DFT results

When a Zn atom (bonded to 3 O; 3.16 Å from the defect) at an O vacancy holding one H (charge +1; as H on metal; the missing O was bonded to 1 Ga and 3 Zn; nearest metals Ga at 1.9 Å, Zn at 2.1 Å, Zn at 2.7 Å, Zn at 3.3 Å and Zn at 3.4 Å) in amorphous InGaZnO4 of low density (5.53 g/cm³) is calculated with DFT (r2SCAN) (remark: such values missed their lab check; a learned potential made the glass), the QCC C_Q for Zn-67 is 46.8 MHz and the asymmetry parameter η of the electric field gradient tensor is 0.80.
When a Zn atom (bonded to 4 O at 1.92 to 2.04 Å) in indium zinc oxide (amorphous, 1 In per 1 Zn) (melt-quench model no. 1, without defects) is calculated with HSE06 on r2SCAN geometries (remark: such values missed their lab check; a learned potential made the glass), the QCC C_Q for Zn-67 is 18.8 MHz.